Task: estimate the r2SCAN+rVV10 result for a C atom (bonded to 2 C and N) of intact adsorbed aniline on F/AlN(0001) at θ = 0.75 F per surface Al (θ = 1.00 nm⁻²) (remark: the slab has an unscreened polarization field; a bond of the surface opens).
Answer: interatomic distance between bonded C atoms 1.41 Å, interatomic distance between bonded C and N atoms 1.43 Å and height relative to the topmost heavy atom of the surface before adsorption 0.4 Å